CdHgZnTe3 in Imm2, +3% isotropic strain within the (001) plane
functional: CHGNet 0.3.0 (machine-learned potential)
mean atomic volume: 34.3 Å³/atom